When Ir is calculated with DFT-PBE, the N(E) within ~0.4 eV of EF is 0.848 states/eV per atom.
In the lab, SiO2 (phase not stated) shows an electron affinity of 0.9 eV. When the (10-10) surface of alpha-quartz SiO2 [P3121] (7.2 Å film) is calculated with DFT-r2SCAN, the electron affinity is 4.9 eV.
We ran DFT-PBE on the (101̄1) face of SnSe₂ [#180] (t_film = 10.1 Å) and found that its closest atom–atom distance is 2.397 Å.
When the (001) face of AuIn₂Sb₂ [#13] (t_film = 8.6 Å) is calculated with PBE+D3(BJ), the workfunction is 4.3 eV.